Relaxed structures from a DFT study of Y on Al's site at the threading edge (a-type) dislocation in AlN (P63mc)

They can include metastable forms and reference structures, such as a clean host or a free molecule. Learned potentials proposed many of the starting structures, and made any amorphous part.

The defect in the dipole's cell (Al339N340Y, charge -2), relaxed in r2SCAN:
680
Lattice="26.4386 0 -0.0002 1.6211 26.9622 -0.0001 0 0 9.9566" pbc="T T T"
Al 26.336 19.3 0.003
Al 19.917 22.048 0
N 8.987 9.063 1.827
N 22.202 16.2 1.837
N 19.321 16.473 1.848
N 20.879 19.033 1.76
N 23.548 18.992 1.8
N 24.261 21.912 1.836
N 20.025 21.96 1.81
N 22.177 0.148 1.901
N 18.902 0.183 1.899
N 25.498 0.28 1.899
N 2.376 0.441 1.899
N 15.573 0.379 1.897
N 5.688 0.609 1.901
N 12.255 0.578 1.898
N 8.971 0.678 1.901
N 20.558 2.818 1.897
N 23.794 2.831 1.899
N 0.637 2.947 1.9
N 17.314 2.901 1.899
N 3.951 3.114 1.902
N 14.009 3.085 1.901
N 7.308 3.317 1.904
N 10.655 3.307 1.904
N 19.002 5.518 1.895
N 22.179 5.479 1.895
N 25.367 5.522 1.897
N 15.798 5.639 1.901
N 2.158 5.652 1.903
N 5.454 5.869 1.911
N 12.514 5.862 1.91
N 8.981 6.254 1.938
N 20.657 8.187 1.885
N 23.721 8.182 1.887
N 17.616 8.285 1.886
N 26.775 8.274 1.889
N 3.339 8.463 1.886
N 14.63 8.47 1.884
N 6.215 8.752 1.863
N 11.759 8.752 1.862
N 22.194 10.88 1.874
N 25.181 10.934 1.878
N 19.213 10.955 1.875
N 1.69 11.116 1.883
N 16.276 11.145 1.879
N 4.594 11.369 1.879
N 13.375 11.38 1.876
N 7.489 11.619 1.865
N 10.483 11.621 1.864
N 20.719 13.605 1.858
N 23.678 13.584 1.863
N 17.808 13.82 1.869
N 26.6 13.77 1.875
N 3.066 14.019 1.882
N 14.9 14.045 1.875
N 5.992 14.232 1.878
N 11.976 14.242 1.874
N 8.985 14.308 1.875
N 25.093 16.4 1.862
N 1.542 16.678 1.88
N 16.421 16.719 1.868
N 4.482 16.874 1.882
N 13.48 16.896 1.875
N 7.474 16.979 1.881
N 10.488 16.986 1.879
N 26.369 19.329 1.879
N 18.027 19.374 1.854
N 2.888 19.51 1.883
N 15.057 19.548 1.871
N 5.915 19.63 1.886
N 8.974 19.679 1.885
N 12.031 19.65 1.881
N 16.853 22.136 1.861
N 27.452 22.065 1.89
N 4.208 22.222 1.891
N 7.381 22.318 1.891
N 10.539 22.338 1.889
N 13.692 22.276 1.883
N 22.153 24.384 1.905
N 18.73 24.65 1.887
N 25.573 24.584 1.9
N 2.442 24.741 1.896
N 15.432 24.838 1.889
N 5.718 24.895 1.896
N 8.959 24.981 1.896
N 12.185 24.963 1.893
Al 22.2 17.953 2.428
Al 18.926 1.989 2.476
Al 22.172 1.953 2.477
Al 25.457 2.066 2.48
Al 2.324 2.226 2.48
Al 15.629 2.169 2.478
Al 5.657 2.407 2.48
Al 12.301 2.377 2.478
Al 8.98 2.488 2.479
Al 20.581 4.614 2.479
Al 23.778 4.627 2.481
Al 0.569 4.734 2.483
Al 17.377 4.697 2.48
Al 3.843 4.898 2.486
Al 14.118 4.873 2.484
Al 7.205 5.105 2.505
Al 10.767 5.095 2.505
Al 19.105 7.315 2.483
Al 22.186 7.275 2.482
Al 25.275 7.318 2.485
Al 1.907 7.441 2.489
Al 16.054 7.434 2.486
Al 4.907 7.631 2.491
Al 13.066 7.627 2.489
Al 7.732 7.935 2.498
Al 10.242 7.934 2.498
Al 20.683 9.982 2.479
Al 23.701 9.976 2.481
Al 17.691 10.085 2.481
Al 26.705 10.07 2.485
Al 3.223 10.261 2.485
Al 14.749 10.273 2.481
Al 6.124 10.526 2.482
Al 11.85 10.529 2.48
Al 8.987 10.761 2.48
Al 19.213 12.747 2.473
Al 22.192 12.667 2.472
Al 25.181 12.722 2.478
Al 1.679 12.915 2.482
Al 16.294 12.949 2.475
Al 4.588 13.159 2.483
Al 13.384 13.173 2.478
Al 7.505 13.37 2.485
Al 10.468 13.373 2.483
Al 20.698 15.384 2.462
Al 23.689 15.358 2.469
Al 17.815 15.625 2.469
Al 26.6 15.566 2.477
Al 3.061 15.817 2.482
Al 14.908 15.845 2.474
Al 6 16.008 2.485
Al 11.967 16.019 2.481
Al 8.984 16.079 2.484
Al 25.011 18.201 2.46
Al 19.404 18.281 2.475
Al 1.451 18.478 2.482
Al 16.504 18.522 2.469
Al 4.426 18.661 2.482
Al 13.525 18.684 2.475
Al 7.455 18.761 2.482
Al 10.499 18.768 2.479
Y 22.188 20.846 2.494
Al 18.406 21.141 2.455
Al 25.871 21.09 2.454
Al 2.647 21.286 2.471
Al 15.243 21.331 2.465
Al 5.816 21.413 2.476
Al 12.103 21.436 2.472
Al 8.965 21.464 2.476
Al 23.97 23.628 2.465
Al 20.344 23.676 2.465
Al 27.266 23.835 2.47
Al 17.035 23.906 2.463
Al 4.11 24.003 2.474
Al 7.354 24.105 2.476
Al 10.568 24.126 2.474
Al 13.784 24.061 2.469
Al 22.155 26.223 2.472
Al 18.818 26.424 2.476
Al 25.49 26.358 2.477
Al 2.37 26.522 2.476
Al 15.499 26.626 2.471
Al 5.682 26.684 2.476
Al 8.962 26.777 2.476
Al 12.217 26.758 2.474
N 7.7 7.846 4.35
N 10.273 7.843 4.35
N 8.987 10.731 4.337
N 23.687 15.343 4.343
N 20.687 15.353 4.337
N 22.146 17.975 4.296
N 25.059 18.141 4.336
N 19.37 18.232 4.35
N 18.238 21.163 4.336
N 18.921 2.014 4.388
N 22.176 1.978 4.388
N 25.459 2.093 4.389
N 15.626 2.195 4.388
N 2.328 2.259 4.39
N 5.662 2.437 4.394
N 12.294 2.408 4.393
N 8.979 2.513 4.394
N 20.583 4.628 4.384
N 23.78 4.643 4.384
N 17.379 4.713 4.386
N 0.567 4.753 4.387
N 3.84 4.921 4.392
N 14.121 4.892 4.391
N 7.221 5.138 4.399
N 10.748 5.129 4.399
N 19.11 7.311 4.375
N 22.187 7.274 4.376
N 25.273 7.317 4.376
N 1.894 7.434 4.376
N 16.067 7.422 4.374
N 4.876 7.607 4.37
N 13.096 7.6 4.369
N 20.681 9.967 4.367
N 23.703 9.963 4.369
N 17.684 10.065 4.369
N 26.712 10.055 4.372
N 3.231 10.238 4.372
N 14.742 10.248 4.37
N 6.129 10.496 4.362
N 11.845 10.498 4.361
N 22.192 12.646 4.356
N 19.201 12.721 4.359
N 25.19 12.703 4.363
N 1.698 12.887 4.37
N 16.276 12.92 4.366
N 4.606 13.133 4.37
N 13.367 13.146 4.366
N 7.514 13.348 4.36
N 10.459 13.351 4.359
N 26.624 15.53 4.362
N 17.795 15.588 4.358
N 3.081 15.791 4.371
N 14.889 15.818 4.364
N 6.012 15.99 4.369
N 11.955 16 4.366
N 8.983 16.064 4.367
N 1.474 18.453 4.37
N 16.475 18.497 4.357
N 4.438 18.649 4.375
N 13.509 18.671 4.368
N 7.457 18.755 4.374
N 10.492 18.761 4.372
N 25.964 21.095 4.386
N 2.67 21.294 4.384
N 15.192 21.339 4.371
N 5.822 21.421 4.382
N 12.087 21.441 4.376
N 8.962 21.47 4.38
N 20.388 23.662 4.37
N 23.926 23.651 4.399
N 17.022 23.948 4.379
N 27.273 23.874 4.389
N 4.117 24.03 4.387
N 7.357 24.125 4.385
N 10.565 24.144 4.383
N 13.774 24.085 4.381
N 22.153 26.257 4.391
N 18.819 26.442 4.386
N 25.488 26.385 4.392
N 2.377 26.559 4.389
N 5.688 26.715 4.39
N 15.49 26.662 4.385
N 8.963 26.802 4.389
N 12.212 26.785 4.387
N 22.944 20.648 4.607
Al 5.439 5.877 4.946
Al 12.53 5.866 4.944
Al 8.984 6.309 4.866
Al 8.988 9.005 4.949
Al 22.182 16.264 4.927
Al 20.911 19.3 4.945
Al 18.056 19.375 4.933
Al 18.901 0.192 4.958
Al 22.175 0.159 4.961
Al 25.49 0.293 4.967
Al 15.582 0.386 4.961
Al 2.373 0.465 4.968
Al 5.688 0.629 4.966
Al 12.258 0.596 4.962
Al 8.973 0.694 4.963
Al 20.558 2.828 4.964
Al 23.794 2.846 4.965
Al 17.316 2.915 4.962
Al 0.632 2.966 4.967
Al 3.947 3.138 4.965
Al 14.014 3.101 4.962
Al 7.308 3.341 4.958
Al 10.657 3.329 4.957
Al 19.008 5.525 4.964
Al 22.179 5.487 4.966
Al 25.362 5.534 4.965
Al 15.811 5.646 4.96
Al 2.146 5.663 4.963
Al 20.659 8.188 4.967
Al 23.719 8.184 4.968
Al 17.621 8.28 4.968
Al 26.77 8.273 4.97
Al 3.331 8.451 4.972
Al 14.639 8.455 4.969
Al 6.218 8.718 4.963
Al 11.757 8.716 4.962
Al 22.193 10.88 4.966
Al 25.183 10.932 4.969
Al 19.209 10.951 4.966
Al 1.697 11.103 4.971
Al 16.271 11.131 4.967
Al 4.604 11.349 4.971
Al 13.367 11.36 4.967
Al 7.5 11.592 4.969
Al 10.473 11.594 4.968
Al 20.716 13.611 4.96
Al 23.674 13.595 4.962
Al 17.803 13.812 4.961
Al 26.607 13.759 4.968
Al 3.076 14.002 4.97
Al 14.893 14.029 4.964
Al 6.003 14.215 4.972
Al 11.967 14.225 4.969
Al 8.986 14.294 4.97
Al 25.09 16.395 4.958
Al 19.332 16.486 4.95
Al 1.54 16.663 4.968
Al 16.428 16.708 4.955
Al 4.484 16.862 4.973
Al 13.481 16.882 4.966
Al 7.476 16.971 4.973
Al 10.488 16.977 4.97
Al 23.535 18.982 4.967
Al 26.337 19.31 4.961
Al 2.874 19.502 4.974
Al 15.068 19.541 4.962
Al 5.909 19.627 4.974
Al 12.035 19.646 4.969
Al 8.974 19.677 4.972
Al 20.014 21.745 4.975
Al 24.234 21.815 5.018
Al 16.823 22.148 4.964
Al 27.447 22.073 4.968
Al 4.202 22.232 4.971
Al 7.379 22.327 4.97
Al 10.538 22.344 4.968
Al 13.685 22.282 4.965
Al 22.146 24.387 4.95
Al 18.767 24.609 4.961
Al 25.54 24.569 4.967
Al 2.43 24.761 4.969
Al 5.714 24.913 4.968
Al 15.441 24.856 4.961
Al 8.96 24.995 4.967
Al 12.189 24.977 4.964
N 6.215 8.751 6.841
N 11.759 8.752 6.84
N 8.987 9.063 6.806
N 7.49 11.619 6.843
N 10.483 11.621 6.842
N 20.723 13.611 6.837
N 23.68 13.582 6.838
N 22.212 16.203 6.789
N 25.106 16.384 6.837
N 19.351 16.509 6.838
N 16.429 16.724 6.845
N 23.611 18.942 6.835
N 26.388 19.319 6.847
N 18.044 19.391 6.825
N 19.967 21.982 6.835
N 22.176 0.148 6.878
N 18.904 0.19 6.876
N 25.491 0.269 6.879
N 2.374 0.439 6.878
N 15.57 0.385 6.874
N 5.688 0.608 6.879
N 12.254 0.58 6.877
N 8.971 0.678 6.88
N 20.56 2.82 6.875
N 23.794 2.83 6.877
N 0.635 2.943 6.879
N 17.314 2.903 6.877
N 3.95 3.113 6.88
N 14.008 3.087 6.878
N 7.308 3.317 6.883
N 10.655 3.308 6.882
N 19.003 5.519 6.874
N 22.18 5.479 6.873
N 25.367 5.522 6.875
N 15.798 5.64 6.879
N 2.158 5.651 6.881
N 5.454 5.868 6.889
N 12.513 5.863 6.888
N 8.981 6.254 6.916
N 20.657 8.188 6.864
N 23.721 8.182 6.865
N 17.616 8.287 6.864
N 26.776 8.273 6.866
N 3.339 8.462 6.864
N 14.63 8.471 6.863
N 22.194 10.88 6.852
N 25.182 10.932 6.855
N 19.214 10.958 6.853
N 1.692 11.114 6.861
N 16.278 11.149 6.858
N 4.595 11.368 6.857
N 13.376 11.381 6.854
N 17.816 13.833 6.851
N 26.603 13.764 6.854
N 3.067 14.017 6.86
N 14.903 14.047 6.853
N 5.993 14.232 6.856
N 11.977 14.242 6.853
N 8.986 14.307 6.853
N 1.546 16.675 6.859
N 4.484 16.875 6.86
N 13.484 16.895 6.854
N 7.476 16.979 6.86
N 10.49 16.985 6.858
N 21.014 19.195 6.865
N 2.897 19.512 6.86
N 15.064 19.546 6.853
N 5.918 19.631 6.864
N 12.034 19.65 6.86
N 8.976 19.679 6.863
N 24.189 21.822 6.939
N 16.833 22.14 6.867
N 27.445 22.06 6.875
N 4.207 22.222 6.872
N 7.381 22.318 6.87
N 10.538 22.338 6.869
N 13.685 22.276 6.866
N 22.148 24.399 6.877
N 25.545 24.546 6.88
N 2.436 24.737 6.877
N 18.731 24.663 6.868
N 15.431 24.842 6.87
N 5.717 24.894 6.875
N 8.959 24.981 6.875
N 12.184 24.963 6.873
Al 22.691 20.509 7.313
Al 22.194 12.667 7.449
Al 20.713 15.391 7.433
Al 23.691 15.353 7.438
Al 17.834 15.647 7.44
Al 14.916 15.848 7.45
Al 22.22 17.93 7.406
Al 19.474 18.352 7.39
Al 16.527 18.527 7.435
Al 18.42 21.164 7.394
Al 15.236 21.33 7.441
Al 20.36 23.65 7.397
Al 17.046 23.914 7.43
Al 13.785 24.062 7.447
Al 22.152 26.227 7.441
Al 18.818 26.432 7.439
Al 15.5 26.629 7.448
Al 18.926 1.993 7.452
Al 22.174 1.952 7.454
Al 25.453 2.059 7.457
Al 2.322 2.225 7.459
Al 15.627 2.172 7.454
Al 5.657 2.407 7.459
Al 12.301 2.379 7.456
Al 8.979 2.488 7.457
Al 20.582 4.615 7.457
Al 23.779 4.626 7.459
Al 0.568 4.732 7.462
Al 17.377 4.699 7.458
Al 3.842 4.897 7.465
Al 14.118 4.874 7.462
Al 7.205 5.105 7.483
Al 10.767 5.095 7.483
Al 19.105 7.316 7.461
Al 22.186 7.275 7.46
Al 25.275 7.317 7.463
Al 1.907 7.44 7.467
Al 16.054 7.435 7.464
Al 4.907 7.631 7.47
Al 13.066 7.628 7.467
Al 7.732 7.935 7.476
Al 10.243 7.935 7.476
Al 20.683 9.983 7.457
Al 23.701 9.976 7.458
Al 17.692 10.087 7.458
Al 26.706 10.069 7.462
Al 3.224 10.259 7.463
Al 14.75 10.275 7.459
Al 6.124 10.526 7.46
Al 11.851 10.53 7.458
Al 8.988 10.762 7.458
Al 25.182 12.719 7.455
Al 19.217 12.751 7.45
Al 1.682 12.911 7.461
Al 16.299 12.957 7.453
Al 4.59 13.158 7.461
Al 13.387 13.174 7.456
Al 7.506 13.37 7.463
Al 10.469 13.374 7.461
Al 26.61 15.554 7.456
Al 3.066 15.815 7.46
Al 6.002 16.008 7.463
Al 11.97 16.019 7.458
Al 8.985 16.079 7.462
Al 25.075 18.158 7.457
Al 1.469 18.476 7.457
Al 4.432 18.661 7.461
Al 13.531 18.683 7.451
Al 7.457 18.761 7.46
Al 10.501 18.768 7.458
Al 25.897 21.06 7.453
Al 2.648 21.285 7.452
Al 5.816 21.413 7.455
Al 12.101 21.435 7.452
Al 8.965 21.463 7.455
Al 23.895 23.601 7.451
Al 27.255 23.83 7.451
Al 4.109 24.002 7.454
Al 7.354 24.105 7.454
Al 10.568 24.126 7.453
Al 25.477 26.336 7.452
Al 2.367 26.518 7.456
Al 5.681 26.683 7.455
Al 8.961 26.777 7.454
Al 12.217 26.759 7.452
N 4.876 7.606 9.348
N 13.096 7.601 9.347
N 7.701 7.846 9.328
N 10.273 7.844 9.328
N 20.68 9.966 9.345
N 23.705 9.961 9.347
N 17.683 10.065 9.346
N 26.714 10.051 9.349
N 14.742 10.25 9.348
N 6.129 10.496 9.34
N 11.845 10.498 9.339
N 8.987 10.731 9.315
N 22.194 12.64 9.334
N 19.199 12.718 9.335
N 25.198 12.692 9.34
N 1.7 12.887 9.349
N 16.278 12.925 9.343
N 4.606 13.133 9.348
N 13.368 13.147 9.344
N 7.514 13.348 9.338
N 10.459 13.351 9.337
N 20.693 15.342 9.314
N 23.708 15.311 9.317
N 26.624 15.533 9.341
N 17.803 15.602 9.328
N 3.082 15.791 9.35
N 14.893 15.821 9.341
N 6.012 15.991 9.348
N 11.957 16.001 9.344
N 8.984 16.065 9.345
N 22.225 17.853 9.26
N 25.061 18.147 9.323
N 19.403 18.263 9.278
N 1.471 18.453 9.348
N 16.503 18.502 9.333
N 13.52 18.671 9.346
N 22.665 20.621 9.316
N 18.393 21.144 9.332
N 15.236 21.331 9.35
N 20.378 23.743 9.341
N 18.922 2.024 9.366
N 22.178 1.982 9.366
N 25.458 2.091 9.366
N 15.622 2.204 9.366
N 2.326 2.256 9.368
N 5.662 2.436 9.373
N 12.294 2.408 9.371
N 8.979 2.512 9.373
N 20.584 4.631 9.362
N 23.781 4.643 9.363
N 17.379 4.716 9.364
N 0.567 4.752 9.365
N 3.84 4.92 9.37
N 14.119 4.895 9.369
N 7.221 5.137 9.377
N 10.747 5.129 9.377
N 19.109 7.311 9.353
N 22.187 7.274 9.354
N 25.273 7.316 9.355
N 1.895 7.432 9.354
N 16.066 7.423 9.352
N 3.231 10.238 9.351
N 4.436 18.65 9.354
N 7.458 18.755 9.353
N 10.497 18.761 9.351
N 25.896 21.064 9.363
N 2.648 21.291 9.364
N 5.817 21.421 9.361
N 12.101 21.439 9.356
N 8.965 21.47 9.359
N 23.884 23.665 9.366
N 17.04 23.943 9.353
N 27.256 23.862 9.366
N 4.112 24.027 9.365
N 7.356 24.124 9.364
N 10.568 24.142 9.361
N 13.782 24.08 9.359
N 22.152 26.275 9.369
N 25.483 26.378 9.366
N 18.814 26.477 9.359
N 2.373 26.553 9.367
N 5.687 26.713 9.368
N 15.493 26.66 9.364
N 8.963 26.8 9.367
N 12.213 26.783 9.366
Al 8.984 6.309 9.845
Al 18.902 0.208 9.937
Al 22.177 0.166 9.939
Al 25.487 0.29 9.943
Al 15.575 0.403 9.94
Al 2.37 0.462 9.945
Al 5.688 0.628 9.944
Al 12.259 0.595 9.94
Al 8.973 0.692 9.942
Al 20.56 2.832 9.942
Al 23.795 2.847 9.943
Al 17.315 2.919 9.94
Al 0.632 2.965 9.944
Al 3.947 3.137 9.943
Al 14.012 3.106 9.94
Al 7.308 3.34 9.936
Al 10.657 3.329 9.935
Al 19.008 5.526 9.942
Al 22.18 5.488 9.944
Al 25.363 5.533 9.944
Al 15.81 5.648 9.938
Al 2.146 5.663 9.941
Al 5.439 5.876 9.924
Al 12.53 5.868 9.923
Al 20.658 8.187 9.946
Al 23.719 8.183 9.947
Al 17.62 8.28 9.946
Al 26.771 8.271 9.949
Al 14.639 8.456 9.947
Al 6.218 8.718 9.942
Al 11.757 8.717 9.94
Al 8.987 9.005 9.928
Al 19.208 10.948 9.944
Al 22.193 10.876 9.945
Al 25.186 10.926 9.949
Al 1.697 11.103 9.95
Al 16.271 11.133 9.944
Al 4.604 11.349 9.949
Al 13.367 11.36 9.945
Al 7.501 11.592 9.947
Al 10.473 11.595 9.946
Al 20.714 13.599 9.938
Al 23.684 13.573 9.943
Al 17.805 13.816 9.936
Al 26.607 13.759 9.947
Al 3.077 14.002 9.949
Al 14.893 14.03 9.942
Al 11.967 14.225 9.947
Al 8.986 14.294 9.948
Al 22.209 16.185 9.938
Al 25.087 16.393 9.945
Al 19.34 16.479 9.92
Al 1.541 16.662 9.948
Al 16.429 16.707 9.936
Al 13.482 16.882 9.945
Al 10.489 16.977 9.949
Al 20.976 18.992 9.903
Al 23.517 18.984 9.921
Al 18.074 19.352 9.936
Al 15.08 19.534 9.941
Al 12.041 19.644 9.947
Al 24.115 21.812 9.915
Al 16.866 22.138 9.93
Al 4.191 22.229 9.949
Al 7.378 22.325 9.948
Al 10.545 22.342 9.946
Al 13.706 22.278 9.941
Al 22.155 24.428 9.933
Al 25.527 24.56 9.944
Al 18.74 24.681 9.932
Al 2.423 24.753 9.946
Al 5.712 24.911 9.946
Al 15.445 24.851 9.937
Al 8.961 24.993 9.945
Al 12.192 24.973 9.942
Al 3.331 8.45 9.95
Al 6.004 14.215 9.95
Al 4.484 16.862 9.952
Al 7.476 16.971 9.951
Al 2.87 19.501 9.955
Al 5.908 19.627 9.953
Al 8.976 19.677 9.95
Al 27.408 22.062 9.951
